transition-state theory on r2SCAN+rVV10 (no better than guessing on published processes) predicts that the initial uptake of dicarbonyl(methylcyclopentadienyl)(nitrosyl)molybdenum with no inhibitor on clean C54 TiSi₂(001) versus amorphous SiO₂ with 4.1 OH groups per nm² (precursor at 10 Pa) (remark: this method missed its lab check on sticking probabilities; first steps on ideal surfaces, not a film's selectivity; one patch of a glass that a learned potential made; the slab has a lower form; this approach missed its lab check on selectivity; uptake on TiSi2(001) may be too high) has a log₁₀(r(TiSi₂(001))/r(SiO₂)), T = 150 °C of 13.4, a log₁₀(r(TiSi₂(001))/r(SiO₂)), T = 250 °C of 11.8 and a log₁₀(r(TiSi₂(001))/r(SiO₂)), T = 350 °C of 10.7.